DFT results

We ran PET-OMat-S (machine-learned potential) on La12Sn3Al in P4/mmm (remark: without LO-TO splitting) and found that its maximum zone-center phonon frequency (no LO-TO splitting) is 165 1/cm.

We ran PET-OMAD-S (machine-learned potential) on Zr4TaN4 in I4/m (remark: without LO-TO splitting) and found that its maximum zone-center phonon frequency (no LO-TO splitting) is 568 1/cm.